Compound; System; Theory; Remark; log10 uptake-rate ratio, Mo(110) vs. H-terminated SiC, at 150 °C; log10 uptake-rate ratio, Mo(110) vs. H-terminated SiC, at 250 °C; log10 uptake-rate ratio, Mo(110) vs. H-terminated SiC, at 350 °C
bare Mo(110) versus 4H-SiC(0001), with one H on each top Si atom; initial uptake of bis(ethylbenzene)molybdenum with no inhibitor, P_prec = 10 Pa; transition-state theory on rev-vdW-DF2//r2SCAN+rVV10 (no better than guessing on published processes); "this method missed its lab check on sticking probabilities; first steps on ideal surfaces, not a film's selectivity; this approach missed its lab check on selectivity; uptake on H-terminated SiC may be too low; uptake on Mo(110) may be too high"; 23.6; 20.0; 17.5